RPBE//rev-vdW-DF2 run on NH3 adsorbed on Al/Co-terminated CoAl(110) (remark: the same calculation in rev-vdW-DF2 missed its lab check on binding energies) finished: harmonic free energy of adsorption at 10 Pa (200 °C) = 0.66 eV, harmonic free energy of adsorption at 10 Pa (300 °C) = 0.88 eV, harmonic free energy of adsorption at 10 Pa (400 °C) = 1.10 eV
RPBE//rev-vdW-DF2 run on the reaction SiH4* → SiH3* + H* on Si-terminated tetragonal MoSi2(112) finished: energy of the transition state relative to the gas-phase reactant = 0.70 eV
harmonic transition-state theory on r2SCAN+rVV10//rev-vdW-DF2 run on I transfer from adsorbed cyclo[CH(SiI3)CHCHCHCH] to the Si-terminated IrSi(011) surface (indexed with b < a < c) to form adsorbed cyclo[CH(SiI2)CHCHCHCH] (remark: the same calculation in rev-vdW-DF2 missed its lab check on barriers) finished: log10 of the forward rate constant in s⁻¹ (200 °C) = 3.6, log10 of the forward rate constant in s⁻¹ (300 °C) = 5.3, log10 of the forward rate constant in s⁻¹ (400 °C) = 6.5, log10 of the backward rate constant in s⁻¹ (300 °C, per site at unit coverages) = -15.1, log10 of the reaction probability per collision from the gas (300 °C) = 0.0
r2SCAN+rVV10 run on GaN:B (6.25 cat%), layered hexagonal structure with the layers fixed flat, stress-free, one quasi-random Ga45B3N48 cell finished: effective coordination number of Ga = 3.4, mean bond length of Ga = 1.913 Å, effective coordination number of B = 3.0, mean bond length of B = 1.513 Å, effective coordination number of N = 3.0, mean bond length of N = 1.839 Å